First-principles data

RPBE on r2SCAN geometries predicts that substitutional yttrium on an nickel site in a-Ni50Ta50 (averaged over sites) (remark: not checked against measurements; a learned potential made the glass; only 1 site gave a value; sites were chosen for an easy hop of the host's atom) has a barrier to hop into a neighbouring Ni vacancy of 0.22 eV.